First-principles data

Q: What does ωB97M-V/SMD//B3LYP-D4 give for the first intermediate in the aqueous cleavage of the Sn-O bond of Sn(OH)3-OSn(OH)3 (a cluster model of SnO2) by oxalic acid (3 further explicit waters, etchant at 1 mol/L, a path on which the metal first binds the new group; at this point: with the bond whole and a new group other than water on the metal)?
A: The WBI of the Sn–O bond to the leaving group is 0.56, the intrinsic atomic orbital (IAO) charge on the Sn center is 1.97 e and the q$_{IAO}$(leaving O) is -0.98 e.

Q: What does BEEF-vdW on rescaled rev-vdW-DF2 geometries give for a layer of atomic F on the Al-terminated θ-CuAl2(001) surface (5.5 F atoms/nm²) (remark: the same calculation in rev-vdW-DF2 missed its lab check on pure metals)?
A: The mean adsorption energy per F atom (F taken from gaseous HF minus ½ H2, negative if exothermic) is -1.80 eV.

Q: What does r2SCAN+rVV10 give for perovskite CaTiO3 with 2 La for Ca and 2 Ga for Ti in 8 formula units (one quasi-random cell, stress-free, space group Pm, pseudocubic axes a ≤ b ≤ c) (remark: not checked against measurements; the perovskite cell's tilts and polarity may come from its cation order; includes local shifts around the defects)?
A: The mean polar off-centring of titanium along the a axis is 0.000 Å, the average polar shift of Ti in the b direction is 0.023 Å and the average c-axis polar displacement of titanium atoms is 0.019 Å.

Task: estimate the transition-state theory on r2SCAN+rVV10 result for the reaction [C4H10O3P]* + Ru(PhEt)(Et-chd) → [C4H10O3P]Ru(PhEt)* + Et-chd (Ru(PhEt)(Et-chd) = (1-ethyl-1,4-cyclohexadiene)(ethylbenzene)ruthenium) at a full inhibitor layer of butylphosphonic acid (bound by BuPO3H2 → PC4H10O3* + ½ H2; 5.6 per nm²) on clean TiN(100) (1.78 nm² cell, gas at 10 Pa) (remark: not checked against measurements; from a constrained structure, not a true saddle; its electronic state is in doubt; the final products' energy is unknown; with estimated vibrations).
Answer: log10(r$_{net}$ / s⁻¹) per site at 150 °C, competing reactions neglected -102.0, log10(r$_{net}$ / s⁻¹) per site at 250 °C, competing reactions neglected -82.8 and log10(r$_{net}$ / s⁻¹) per site at 350 °C, competing reactions neglected -69.7

Task: estimate the r2SCAN ΔSCF result for W on In's site next to interstitial F in InGaZnO4 [P2/m] (Ga and Zn ordered in rows, charge +2, on the In site with 6 O at 2.17 to 2.23 Å, atom: W with 6 O at 1.75 to 2.09 Å, part of the defect) (remark: such values missed their lab check, which had only other elements).
Answer: initial-state contribution to the W 4f core-level shift relative to substitutional W on the Ga site in charge state +3 -0.69 eV

Q: What does r2SCAN give for a Ga atom (neighbours O at 1.79, 1.85, 1.85 and 1.87 Å; nearest metal In at 3.07 Å) in amorphous multicomponent oxide with In, Ga and Zn cations in a mole ratio of 10:1:1 (defect-free, quenched sample 2) (remark: not checked against measurements; a learned potential made the glass)?
A: The Ga 1s binding energy shift in the initial-state approximation, relative to the Ga mean in the pristine film is -0.12 eV.

Q: What does r2SCAN+rVV10//rev-vdW-DF2 give for adsorbed AlI$_{2}$ on Al/Ni-terminated NiAl(110) (remark: the same calculation in rev-vdW-DF2 missed its lab check; some starts fell apart, so it may be short-lived)?
A: The E$_{f}$ [reference phases: Al(s), HI(g), H$_{2}$(g)] is -3.66 eV.

Task: estimate the HSE06 result for niobium incorporated on the silicon sublattice (Nb$_\text{Si}$) in α-quartz SiO$_{2}$ [#154] (in its lowest form at each charge) (remark: not checked against measurements).
Answer: lowest principal value of the force dipole tensor at defect charge q = +1, Fermi level at the top of the valence band (positive when it dilates the crystal) -0.4 eV, middle of the three eigenvalues of the elastic dipole P, charge state q = +1, Fermi level pinned at the VBM, P > 0 for expansion 3.2 eV and most positive principal value of the elastic dipole tensor for charge state +1, Fermi level pinned at the VBM (positive for an expansive defect) 5.4 eV

Task: estimate the PBE0-D3(BJ)/SMD//B3LYP-D4 with no outer waters result for the reaction [Fe(C$_{2}$H$_{3}$N$_{3}$)(H$_{2}$O)$_{5}$]³⁺ + C$_{2}$H$_{3}$N$_{3}$ ⇌ [Fe(C$_{2}$H$_{3}$N$_{3}$)$_{2}$(H$_{2}$O)$_{4}$]³⁺ + H$_{2}$O in aqueous solution (ligand, in any protonation state: 1,2,4-triazole) (remark: the same calculation in ωB97M-V/SMD missed its lab check; the method's mean absolute error on like measurements is 8.8 log units).
Answer: log stability constant (log₁₀ K) at 25 °C 1.9

Q: What does harmonic transition-state theory on RPBE//rev-vdW-DF2 give for the dissociation of adsorbed CCHCHCHC into adsorbed CCHCHCC and H on Mo(110)?
A: The decadic logarithm of the forward rate coefficient in s⁻¹ at 200 °C is 6.5, the decadic logarithm of the forward rate coefficient in s⁻¹ at 300 °C is 7.6, the decadic logarithm of the forward rate coefficient in s⁻¹ at 400 °C is 8.4 and the log10 of the site-normalized backward rate constant in s⁻¹ at unit coverages, 300 °C is 4.0.

Task: estimate the r2SCAN with semicore states result for an O atom (bonded to 3 Ga at 1.84 to 1.96 Å) in amorphous oxide of Ga and Zn in the atomic ratio 5:1 (defect-free, quenched sample 1) (remark: such values missed their lab check; a learned potential made the glass).
Answer: NQCC C_Q for ¹⁷O 5.66 MHz

Q: What does B3LYP-D4/C-PCM give for the third transition state in the aqueous cleavage of the Ge-O bond of GeCl2(OH)-OGeH3 (a cluster model of GeO2) by water (3 further explicit waters, in pure water, associative path; at this point: H transfer)?
A: The germanium–oxygen separation along the bond to the leaving group is 1.891 Å and the imag. freq. (abs. value) is 610 1/cm.

Q: What does optB88-vdW//rev-vdW-DF2 give for the reaction CH3C* → CH3* + C* on Ir(211) (remark: the same calculation in rev-vdW-DF2 missed its lab check)?
A: The reaction barrier measured from the adsorbed reactant is 1.56 eV.

Task: estimate the scalar-relativistic CCSD(T) result for a two-atom system of uncharged Sc and Zn in free space (lowest electronic state found, head-on collision, by centre-of-mass energy) (remark: not checked against measurements).
Answer: classical turning point at 1 eV 2.327 Å, classical turning point at 3 eV 1.955 Å, classical turning point at 10 eV 1.576 Å, classical turning point at 30 eV 1.266 Å, classical turning point at 100 eV 0.969 Å and classical turning point at 300 eV 0.725 Å

Task: estimate the PBEsol result for an Zr self-adatom on Zr(0001).
Answer: shortest interatomic distance to Zr at the top of the lowest hopping barrier 2.53 Å, h$_{TS}$ of the easiest hop (zero at the clean surface's outermost atom) 1.96 Å and absolute Hirshfeld spin moment of the adatom at the saddle point of the easiest hop 0.00 Bohr magnetons

Task: estimate the LAK on r2SCAN geometries result for an O atom (bonded to 1 In, 2 Ga and 1 Zn; 2.63 Å from the defect) at an O vacancy (charge 0; the missing O was bonded to 1 In and 2 Ga; nearest metals Ga at 1.6 Å, Ga at 1.7 Å, In at 2.0 Å, Ga at 3.0 Å and Ga at 3.3 Å) in amorphous multicomponent oxide with In, Ga and Zn cations in a mole ratio of 1:4:1 (remark: such values missed their lab check; a learned potential made the glass).
Answer: NQCC C_Q for ¹⁷O -2.58 MHz

Task: estimate the r2SCAN+rVV10 result for a neutral Ge atom on Al's site in AlN(11$\bar{2}$0) (clean surface) (1.07 nm² cell) (remark: the reference has a trapped carrier, so it depends on that one's depth; charges from the smooth valence density).
Answer: Bader charge of the Ge atom (in the top atomic layer) 1.47 e, Bader charge of the Ge atom (in the second atomic layer) 2.02 e, Bader charge of the Ge atom (in the third atomic layer) 2.01 e, Bader charge of the Ge atom (in the fourth atomic layer) 2.02 e and Bader charge of the Ge atom (in the fifth atomic layer) 2.02 e

Task: estimate the r2SCAN result for germanium on a rhodium site at an antiphase domain boundary lying on (110) in AlRh [#221] (with a shift of 1/2[1-11], after sliding sideways from the ideal structure).
Answer: Bader charge of Ge at the site nearest the fault plane -0.91 e, distance between germanium and its closest atom, for Ge on the site nearest the fault plane 2.58 Å, germanium Bader net charge away from the fault (bulk-like site) -1.09 e, distance between Ge and its closest neighboring atom, far from the fault 2.638 Å and defect relaxation volume away from the fault, in the bulk-like region 5.6 Å3

Q: What does rev-vdW-DF2 give for Al(CH$_{3}$)I* dissociation to Al(CH$_{3}$)* + I* on the (110) face of the γ phase of TiAl, Al-terminated (remark: this method puts whole depositions too far uphill)?
A: The Δ$_{r}$E for separately adsorbed species is -0.01 eV.

Q: What does B2GP-PLYP-D3(BJ)//ωB97X-D3(BJ) give for the Cl-loss channel forming CoBr$_{2}$⁻ in DEA to gaseous CoClBr$_{2}$ (remark: not checked against measurements)?
A: The 0 K thermochemical threshold energy is -1.12 eV.

Q: What does scalar-relativistic LDA give for a two-atom system of uncharged Mg and Co in free space (lowest electronic state found, head-on collision, by centre-of-mass energy) (remark: not checked against measurements)?
A: The classical turning point at 1 eV is 1.724 Å, the classical turning point at 3 eV is 1.575 Å, the classical turning point at 10 eV is 1.339 Å, the classical turning point at 30 eV is 1.101 Å, the classical turning point at 100 eV is 0.862 Å and the classical turning point at 300 eV is 0.638 Å.

Q: What does ωB97M-V/SMD//B3LYP-D4 give for the aqueous cleavage of the Ga-N bond of Ga(OH)2(H2O)-NH2 (a cluster model of GaN) by OH⁻ (3 further explicit waters, etchant at 1 mol/L, hydrolysis) (remark: this method missed its lab check; the change with temperature is unreliable; the metal has fewer neighbors than in many solids, so may react far more easily than its film; the metal may hold too few waters; ωB97M-V's barriers on metals are below measured ones)?
A: The Gibbs free energy barrier at 80 °C (largest rise from the reactants or any preceding minimum) is 9.2 kJ/mol and the log10 k (Eyring, per bond, k in s⁻¹, 80 °C, 1 M etchant) is 11.5.

Task: estimate the B2GP-PLYP-D3(BJ)//ωB97X-D3(BJ) result for gaseous ZrCl(OH)3 (name: chlorotrihydroxozirconium) (remark: not checked against measurements).
Answer: ionization energy without geometry relaxation 11.04 eV

Q: What does PBEsol + Kubo-Greenwood give for B atoms dispersed at random in the lattice interstices of Rh [#225] (2.9 per 100 lattice sites, atoms at rest, averaged over directions) (remark: not checked against measurements)?
A: The residual resistivity ρ$_{0}$ is 4.8 μΩ cm and the concentration-normalised residual resistivity of the defects is 1.7 μΩ cm per % of sites.